Task: estimate the r²SCAN+rVV10 result for polar orthorhombic (Pca21) ZrO2 with Zn on 3.12% of the cation sites and compensating vacancies on 1.56% of the O sites ((001) film at +2% biaxial strain, one quasi-random Zr31ZnO63 cell, uniform polarization reversal through the tetragonal structure) (remark: not checked against measurements; the tetragonal structure is no minimum here, so the path may pass by others).
Answer: energy of the reversed state relative to the start, with the dopants left in place 7.0 meV per formula unit and spontaneous polarization (half the charge switched along c) 41.2 μC/cm²